First-principles data

Crystal & Space group & Case & Functional & Remark & Result \\
\hline
elementary step HI* → H* + I* on the Si-terminated NbSi$_2$(10$\bar{1}$2) surface bearing 5.2 pre-adsorbed I per nm² & - & lateral cell area: 1.53 nm² & optB88-vdW//rev-vdW-DF2 & not checked against measurements & reaction energy (each species adsorbed separately) -1.18 eV \\
TaP & I4$_1$md & unsupported 0.57-nm-thick nanosheet with (001) faces, made, 4 atomic planes, different top and bottom terminations (top: Ta), ordered array of 9 N adatoms per nm² on the upper surface & DFT (r2SCAN) & - & relaxed interlayer spacing (layers 1 and 2 from the top) 1.174 Å; relaxed interlayer spacing (layers 2 and 3 from the top) 1.857 Å; relaxed interlayer spacing (layers 3 and 4 from the top) 0.935 Å \\
one Hf atom on free-standing single-layer h-BN with a tetravacancy (one N and its three neighbours) where O replaces each of the 6 rim atoms & - & adatom at its adsorption site, supercell with 68 sheet atoms & HSE06+rVV10 on r²SCAN+rVV10 geometries & - & highest filled level relative to the vacuum (on the atom's side) -2.94 eV; lowest empty level relative to the vacuum (on the atom's side) -1.39 eV \\
alpha-quartz GeO$_2$ & - & Y–Si defect pair (YGe–SiGe), charge 0, spin 1/2, about C1 symmetry, nucleus: Ge with 4 O at 1.73 to 1.74 Å, 4.42 Å from the atom with the most spin & r²SCAN on HSE06 geometries & a lower, rearranged state exists & quadrupole coupling eQVzz/h of ⁷³Ge 7.36 MHz; net spin on the atom (in its Voronoi cell) 0.000 electrons \\
Cl diffusion into the Rh(110) surface & - & θ = 1.6 Cl atoms nm⁻², penetration from the preferred surface site to the preferred site 2.15–4.3 Å deep & RPBE on rescaled rev-vdW-DF2 geometries & not checked against measurements; a lower route may have been missed & overall barrier (without zero-point energy) 7.64 eV \\
amorphous GaZnO_x (Ga/Zn = 5/1) & - & Zn atom (bonded to 4 O; 3.66 Å from the defect) at an O vacancy holding one H (charge -1; as H on metal; the missing O was bonded to 3 Ga and 1 Zn; nearest metals Ga at 1.6 Å, Ga at 1.7 Å, Ga at 2.3 Å, Zn at 2.6 Å and Ga at 3.4 Å) & DFT (r2SCAN) & such values missed their lab check; a learned potential made the glass; metals trap two of the electrons & quadrupole coupling C_Q of ⁶⁷Zn -17.3 MHz; field-gradient asymmetry η 0.68 \\
amorphous In-Ga-Zn-O (In:Ga:Zn = 5:1:3) & - & O atom (bonded to 4 In; to 3 In without the defect; 3.42 Å from the defect) at an O vacancy holding one H (charge -1; as H on metal; the missing O was bonded to 4 In; nearest metals In at 1.7 Å, In at 1.8 Å, In at 2.2 Å, In at 2.4 Å and Zn at 3.2 Å) & DFT (r2SCAN) & not checked against measurements; a learned potential made the glass; it may ionize in a larger cell; metals trap two of the electrons, and in HSE06 such forms are almost never as stable as charge +1; without the cell's charged background, about 0.2 eV higher per unit of positive charge; with the core hole its sign may differ & initial-state O 1s binding-energy shift (relative to its element's mean in the defect-free film) -0.41 eV; initial-state O 1s binding-energy shift (relative to the same atom without the defect) -0.04 eV \\
third transition state (TS3) in the mechanism by which HBr breaks the Al–P bond of AlCl₂(H₂O)-PH₂ (a cluster representing AlP) in water & - & 3 further explicit waters, etchant at 1 mol/L, its parts already together, a path on which the metal first binds the new group; at this point: Al-P breaks & ωB97M-V/SMD//B3LYP-D4 & - & Al-P Wiberg bond order (bond to the leaving group) 0.18; intrinsic atomic orbital charge on the central Al 0.99 e; intrinsic atomic orbital charge on the leaving P 0.11 e \\
pristine NiSi(010) in the Pnma setting with b as the smallest lattice parameter & - & W atom (bonded to 5 Cl, and to 2 Si and 2 Ni of the surface) of intact adsorbed WCl5, surface coverage 0.89 nm⁻² & r²SCAN+rVV10 & the thin slab distorts; the surface is metastable, as it has a lower form; at best metastable, as a reacted form is lower & height above the adsorbate-free surface's top heavy atom 1.9 Å \\
(001) SnF$_4$ surface & - & reaction Sn* + F* + H2O(g) → Sn(OH)* + HF(g) at a top Sn atom (originally bonded to 6 F), A = 1.65 nm² per surface cell & HSE06-D3(BJ)//r²SCAN+rVV10 & not checked against measurements & reaction energy of the ligand's uptake -0.09 eV \\
oxygen diffusion along the CSL heterointerface of Cu(111) and Ru(0001) & - & 13:12 coincidence cell, rotation angle 16.1°, Ru strained by -2.7% and -2.7% & DFT-PBEsol & the same calculation in r2SCAN missed its lab check; an idealized interface & energy of the interstitial O above the most stable state of O there 0.00 eV \\
perovskite CaTiO$_3$:Ba,Zr (2 Ba_Ca + 2 Zr_Ti per 8 f.u.) & - & single quasirandom atomic arrangement, relaxed to σ$_{ij}$ = 0 & HSE06 on r²SCAN+rVV10 geometries & not checked against measurements; the perovskite cell's tilts and polarity may come from its cation order & energy relative to 0.75 perovskite CaTiO3 + 0.25 perovskite BaZrO3 195.2 meV per formula unit \\
4H-SiC & P63mc & Sc on Si's site next to interstitial O, 4H polytype, charge +1, spin 1, on the quasi-cubic site of Si, about C1 symmetry, nucleus: O with 1 C at 1.37 Å, 1 Si at 1.68 Å and 1 Sc at 2.03 Å, part of the defect, 1.37 Å from the atom with the most spin & r²SCAN on HSE06 geometries & the ground state is unsure & quadrupole coupling eQVzz/h of ¹⁷O 8.44 MHz; net spin on the atom (in its Voronoi cell) 0.090 electrons \\
a-InGaZnO$_4$ (cooling rate 3 K/ps) & - & O atom (bonded to 1 In, 1 Ga and 1 Zn at 1.84 to 2.20 Å) (the higher in coupling of 2 such), defect-free, melt-quenched sample 6 & r²SCAN with semicore states & such values missed their lab check; a learned potential made the glass & quadrupole coupling C_Q of ¹⁷O 5.35 MHz \\
amorphous InZnO_x (In/Zn = 1/2) & - & In atom (bonded to 5 O; to 6 O without the defect; 3.56 Å from the defect) at an O vacancy (charge +2; the missing O was bonded to 2 In and 2 Zn; nearest metals Zn at 1.7 Å, In at 2.2 Å, In at 2.3 Å, Zn at 2.9 Å and Zn at 3.2 Å) & DFT (r2SCAN) & such values missed their lab check, which had only other elements; a learned potential made the glass & quadrupole coupling C_Q of ¹¹⁵In 233 MHz; field-gradient asymmetry η 0.14 \\
alpha-Al2O3 & R-3c & interstitial C, in its lowest form at each charge & hybrid DFT (HSE06) & a doubtful state; the supercell may bias an open shell's anisotropy; not checked against measurements & transition level above the valence band top at a hydrostatic volume change of -1.5% (-1/-2) 5.517 eV; transition level above the valence band top at a hydrostatic volume change of +1.5% (-1/-2) 5.405 eV; transition level above the valence band top at -2% biaxial strain in the (001) plane (-1/-2) 5.583 eV; transition level above the valence band top at +2% biaxial strain in the (001) plane (-1/-2) 5.165 eV; transition level above the valence band top at -1% strain under uniaxial stress along [100] in the most favourable orientation (-1/-2) 5.515 eV; transition level above the valence band top at +1% strain under uniaxial stress along [100] in the most favourable orientation (-1/-2) 5.430 eV \\
stepped Si(001)-(2×1) with rebonded SB steps, H-terminated except at the reaction site & - & reaction Cl* + H* → HCl(g) (recombinative desorption) at the two atoms of the upper terrace's last dimer (Ge-Cl and Ge-H), lateral cell area of 4.73 nm² & r²SCAN+rVV10 & not checked against measurements & reaction energy (to the separated products) 2.18 eV \\
an extra Nb atom in hydrogenated amorphous silicon nitride (SiN:H) with 20% H & - & mean over cells' lowest sites & PBEsol on r²SCAN geometries & not checked against measurements; the glass is a bond-switching model & transition level above valence band (+2/+1) 0.68 eV; transition level above valence band (+1/0) 1.82 eV \\
gas-phase ligand exchange TaH3Cp2 + Al(CH3)3 → TaH3(CH3)Cp + Al(CH3)2Cp & - & - & r²SCAN-D4//ωB97X-D3(BJ) & not checked against measurements & reaction enthalpy at 298 K 181.2 kJ/mol \\
InSb (F-43m) with Si on 3.12% of the Sb sites (4.5×10²⁰ cm⁻³) & - & periodic array of neutral dopants, at the undoped r2SCAN+rVV10 lattice, no spin-orbit coupling & DFT (r2SCAN) & not checked against measurements & shift of the valence band edge on doping (aligned at the host's cores) 0.043 eV; spectral weight kept by the valence band edge 99 %; share of the valence band edge on Si 1.5 %; shift of the conduction band edge on doping (aligned at the host's cores) 0.045 eV; spectral weight kept by the conduction band edge 100 %; share of the conduction band edge on Si 1.3 % \\
GaN (0001) face bearing NH$_3$ on one in four first-layer Ga atoms and NH$_2$ on all the others & - & etch step *Ga + *NH2 + HF(g) + H2O(g) → *Ga-F + H2O(g) + NH3(g) (HF turning NH2 into NH3, with H2O as the proton's relay), A = 1.05 nm² per surface cell & HSE06-D3(BJ)//r²SCAN+rVV10 & not checked against measurements; the polar slab has an unscreened field & co-adsorption energy of both molecules before reaction (negative if bound) -0.96 eV; reaction energy (from the separated reactants to the separated products) -1.15 eV; reaction energy (from the separated reactants to the adsorbed products, before desorption) -0.03 eV \\
wurtzite AlN & P63mc & Ge on Al's site next to Hf on Al's site, charge +1, spin 1/2, about C1 symmetry, nucleus: Ge with 4 N at 1.91 to 1.94 Å, part of the defect and with the most spin & DD-PBE0 on HSE06 geometries & this charge is never the stable one; the isotropic part lacks core polarization & isotropic ⁷³Ge hyperfine coupling a -119 MHz; axial ⁷³Ge hyperfine coupling b (A∥ = a + 2b) -9.11 MHz \\
P-O acid hydrolysis of PH(O)(OCH$_2$CH$_3$)-OCH$_2$CH$_3$ by H$_3$O⁺(aq) & - & 3 extra explicit H2O, [etchant] = 1 M, associative pathway & LC-ωPBE-D3(BJ)/SMD//B3LYP-D4 & this method missed its lab check; the change with temperature is unreliable; probably too high, as the hydronium must stay beside the bond & log10 of the Eyring rate per bond in s⁻¹ (80 °C, 1 mol/L of etchant) -6.7 \\
α-cristobalite SiO2(101) with 4.9 OCH3 per nm² & - & etch step (*O)3Si(OCH3) + HCl(g) → (*O)3SiCl + CH3OH(g) (HCl replacing OCH3), 1.63 nm² cell & transition-state theory on RPBE//r²SCAN+rVV10 & r2SCAN+rVV10 missed its lab check on barriers & log10 of the rate of crossing the barrier in s⁻¹ (from the gas at 1 Torr, per free site, 25 °C) -28.9; log10 of the rate of crossing the barrier in s⁻¹ (from the gas at 1 Torr, per free site, 250 °C) -15.6; log10 of the rate of crossing the barrier in s⁻¹ (from the gas at 1 Torr, per free site, 600 °C) -8.4 \\
pristine InP(110) & - & recoil ejection of In from the surface, In bonded to 3 P atoms of the slab and 0.64 Å lower than the highest atom, initial velocity along the outward normal, 1.47 nm² supercell, T = 0 K & DFT (r2SCAN) & not checked against measurements & frozen-atom removal energy (to take neutral In far away with every atom frozen) 5.93 eV \\
amorphous InZnO_x (In/Zn = 1/3) & - & O atom (bonded to 1 In and 3 Zn; 3.09 Å from the defect) at an O vacancy (charge +2; the missing O was bonded to 1 In and 3 Zn; nearest metals Zn at 2.3 Å, In at 2.3 Å, Zn at 2.6 Å, Zn at 2.7 Å and Zn at 2.7 Å) & LAK on r²SCAN geometries & such values missed their lab check; a learned potential made the glass & quadrupole coupling C_Q of ¹⁷O 1.76 MHz \\
amorphous Ta$_2$O$_5$ with 4.7 OH groups/nm² & - & Al atom (in CH3AlCl; bonded to C and Cl, and to 3 O of the surface) of the adsorbed product of the step O-H* + AlMe2Cl → O-AlMeCl* + CH4, surface coverage 0.79 nm⁻² & r²SCAN on r²SCAN+rVV10 geometries & one small patch, and a learned potential made the glass; the surface is metastable, as it has a lower form; the product may have lower forms & Bader charge of Al (ground state) 2.42 e; Bader charge of Al (with the core hole, counting its charge) 2.67 e; adsorbate's gain of Bader electrons with the core hole (which overstates the charge transfer) 0.30 \\
bare Al(111) surface & - & ordered monolayer of the phosphonic acid C10H6F17O3P (R-PO(OH)2 → RPO3* + H2, R = 1H,1H,2H,2H-perfluorodecyl) & rev-vdW-DF2 & this kind of calculation missed its lab check & packing density with the lowest energy per molecule (out of 2.42, 2.9 and 3.63) 2.90 molecules/nm² \\
short-circuited TiN(111)/Pca2_1-Hf$_{0.5}$Zr$_{0.5}$O$_2$(001)/TiN(111) heterostructure with each electrode terminated by its Ti plane & - & 8 cation planes thick, ordered alloy, rock-salt TiN strained to fit the film, abrupt single-domain model, polarization counted from cubic fluorite, with W in place of the metal of the electrode's first plane at its top interface, polarized toward the top interface, at the interface that the polarization points toward & r²SCAN+rVV10 & not checked against measurements & areal density of contacts from the film's O to the electrode's W 7.6 per nm²; shortest length of contacts from the film's O to the electrode's W 2.00 Å; mean length of contacts from the film's O to the electrode's W 2.03 Å; areal density of contacts from the film's Zr to the electrode's W 13.9 per nm²; shortest length of contacts from the film's Zr to the electrode's W 2.84 Å; mean length of contacts from the film's Zr to the electrode's W 3.27 Å \\
exchange reaction TiH$_2$I$_2$(g) + BH$_3$(g) → TiH$_3$I(g) + BH$_2$I(g) & - & - & collision-limit rate theory on PBE0-D3(BJ)//ωB97X-D3(BJ) & not checked against measurements; no saddle was found, and the real rate may be far lower; the pair may be trapped as a complex & log10 of an upper bound on the rate constant in cm³ molecule⁻¹ s⁻¹ (100 °C, high-pressure limit) -25.9; log10 of an upper bound on the rate constant in cm³ molecule⁻¹ s⁻¹ (200 °C, high-pressure limit) -22.2; log10 of an upper bound on the rate constant in cm³ molecule⁻¹ s⁻¹ (300 °C, high-pressure limit) -19.8; log10 of an upper bound on the rate constant in cm³ molecule⁻¹ s⁻¹ (400 °C, high-pressure limit) -18.1 \\
Hf solute atom at the [0001]-tilt Σ7 (21$\bar{3}$0) symmetric GB in hexagonal close-packed Ru & - & 1 solute atom per 0.61 nm² & DFT (r2SCAN) & this method missed its lab check & segregation energy from a substitutional site in bulk Ru (negative if bound) (most stable site) -1.93 eV \\
amorphous GaZnO_x (Ga/Zn = 1/5) & - & Ga atom (bonded to 4 O; 3.76 Å from the defect) at interstitial H (charge +1; as a hydroxyl; nearest metals Zn at 2.4 Å, Ga at 2.5 Å, Zn at 2.6 Å, Ga at 2.6 Å and Zn at 2.8 Å) & HSE06 on r²SCAN geometries & such values missed their lab check; a learned potential made the glass & quadrupole coupling C_Q of ⁷¹Ga 28.2 MHz \\